Simulation summary

Task: estimate the r²SCAN result for Zr2CoAs2 in P63/mmc.
Answer: elastic stiffness coefficient c$_{33}$ 174.1 GPa, elastic stiffness coefficient c$_{44}$ 101.1 GPa, maximum site-projected spin moment 0.926 μ_B, ν$_H$ 0.275, longitudinal sound speed in the polycrystalline material 5.728 km s⁻¹ and isotropic aggregate V$_S$ 3.190 km s⁻¹

Task: estimate the r²SCAN result for tetragonal Pd$_5$PbGe in P4/mmm.
Answer: elastic stiffness coefficient c$_{33}$ 213.7 GPa, elastic stiffness coefficient c$_{44}$ 59.07 GPa, ν$_H$ 0.341, longitudinal sound speed in the polycrystalline material 4.368 km s⁻¹, isotropic aggregate V$_S$ 2.143 km s⁻¹ and Debye temperature from elastic constants 281.0 K

Task: estimate the HSE result for rhombohedral K$_5$AuBi$_2$ in R$\bar{3}$m.
Answer: elastic stiffness coefficient c$_{33}$ 37.98 GPa, elastic stiffness coefficient c$_{44}$ 2.22 GPa and ν$_H$ 0.331

Q: What does GGA-PBEsol give for tetragonal Ru$_8$Cu in I4/mmm?
A: The elastic stiffness coefficient c$_{33}$ is 493.4 GPa, the elastic stiffness coefficient c$_{44}$ is 231.6 GPa, the ν$_H$ is 0.258, the longitudinal sound speed in the polycrystalline material is 6.717 km s⁻¹, the isotropic aggregate V$_S$ is 3.838 km s⁻¹ and the Debye temperature from elastic constants is 537.0 K.

Q: What does r²SCAN give for hexagonal Zr$_6$SiSb$_2$ in P$\bar{6}$2m?
A: The elastic stiffness coefficient c$_{33}$ is 191.9 GPa, the elastic stiffness coefficient c$_{44}$ is 72.99 GPa, the ν$_H$ is 0.271, the longitudinal sound speed in the polycrystalline material is 5.497 km s⁻¹, the isotropic aggregate V$_S$ is 3.082 km s⁻¹ and the Debye temperature from elastic constants is 365.9 K.

Q: What does r²SCAN give for tetragonal Ni$_4$BPb in P4/mmm?
A: The elastic stiffness coefficient c$_{33}$ is 244.0 GPa, the elastic stiffness coefficient c$_{44}$ is 32.72 GPa, the ν$_H$ is 0.362, the longitudinal sound speed in the polycrystalline material is 4.725 km s⁻¹, the isotropic aggregate V$_S$ is 2.197 km s⁻¹ and the Debye temperature from elastic constants is 314.7 K.

Q: What does GGA-PBEsol give for tetragonal Cu$_5$PdNi$_2$ in I4/mmm?
A: The elastic stiffness coefficient c$_{33}$ is 230.7 GPa, the elastic stiffness coefficient c$_{44}$ is 105.6 GPa, the ν$_H$ is 0.343, the longitudinal sound speed in the polycrystalline material is 5.316 km s⁻¹, the isotropic aggregate V$_S$ is 2.600 km s⁻¹ and the Debye temperature from elastic constants is 385.3 K.

Q: What does r²SCAN give for tetragonal Ba$_4$Mg$_3$Li in P4/mmm?
A: The elastic stiffness coefficient c$_{33}$ is 22.93 GPa, the elastic stiffness coefficient c$_{44}$ is 13.93 GPa and the ν$_H$ is 0.239.

Q: What does GGA-PBEsol give for tetragonal AgCu$_2$SbSe$_4$ in I$\bar{4}$2m?
A: The elastic stiffness coefficient c$_{33}$ is 78.08 GPa, the elastic stiffness coefficient c$_{44}$ is 24.97 GPa, the ν$_H$ is 0.370, the longitudinal sound speed in the polycrystalline material is 3.866 km s⁻¹, the isotropic aggregate V$_S$ is 1.756 km s⁻¹ and the Debye temperature from elastic constants is 205.7 K.

Task: estimate the r²SCAN result for trigonal Ni$_2$CuIn$_2$ in P3m1.
Answer: elastic stiffness coefficient c$_{33}$ 233.8 GPa, elastic stiffness coefficient c$_{44}$ 26.76 GPa, ν$_H$ 0.355, longitudinal sound speed in the polycrystalline material 4.453 km s⁻¹, isotropic aggregate V$_S$ 2.112 km s⁻¹ and Debye temperature from elastic constants 281.8 K

Q: What does GGA-PBEsol give for tetragonal VCr$_7$ in I4/mmm?
A: The elastic stiffness coefficient c$_{33}$ is 520.1 GPa, the elastic stiffness coefficient c$_{44}$ is 97.53 GPa, the ν$_H$ is 0.300, the longitudinal sound speed in the polycrystalline material is 7.611 km s⁻¹, the isotropic aggregate V$_S$ is 4.071 km s⁻¹ and the Debye temperature from elastic constants is 602.7 K.

Task: estimate the GGA-PBEsol result for tetragonal CoGa$_3$ in P4$_2$/mnm.
Answer: elastic stiffness coefficient c$_{33}$ 158.8 GPa, elastic stiffness coefficient c$_{44}$ 82.67 GPa, ν$_H$ 0.238, longitudinal sound speed in the polycrystalline material 5.384 km s⁻¹, isotropic aggregate V$_S$ 3.158 km s⁻¹ and Debye temperature from elastic constants 421.5 K

Q: What does HSE give for FrKNaAs in P-3m1?
A: The elastic stiffness coefficient c$_{33}$ is 2.49 GPa, the elastic stiffness coefficient c$_{44}$ is 2.20 GPa, the ν$_H$ is 0.192, the longitudinal sound speed in the polycrystalline material is 1.793 km s⁻¹, the isotropic aggregate V$_S$ is 1.107 km s⁻¹ and the Debye temperature from elastic constants is 104.8 K.

Q: What does r²SCAN give for Ca2TaIr4Si3 in P-4m2?
A: The elastic stiffness coefficient c$_{33}$ is 252.7 GPa, the elastic stiffness coefficient c$_{44}$ is 64.92 GPa, the ν$_H$ is 0.325, the longitudinal sound speed in the polycrystalline material is 4.834 km s⁻¹, the isotropic aggregate V$_S$ is 2.463 km s⁻¹ and the Debye temperature from elastic constants is 316.6 K.

Q: What does HSE give for hexagonal YAuSi in P6$_3$/mmc (lattice parameters set to YCuSi values)?
A: The elastic stiffness coefficient c$_{33}$ is 168.2 GPa, the elastic stiffness coefficient c$_{44}$ is 76.67 GPa, the ν$_H$ is 0.284, the longitudinal sound speed in the polycrystalline material is 5.310 km s⁻¹, the isotropic aggregate V$_S$ is 2.918 km s⁻¹ and the Debye temperature from elastic constants is 365.1 K.

Task: estimate the SG4 result for Hf3Ti3CoSb2 in P-62m.
Answer: elastic stiffness coefficient c$_{33}$ 195.7 GPa, elastic stiffness coefficient c$_{44}$ 80.77 GPa, ν$_H$ 0.275, longitudinal sound speed in the polycrystalline material 4.831 km s⁻¹, isotropic aggregate V$_S$ 2.692 km s⁻¹ and Debye temperature from elastic constants 337.1 K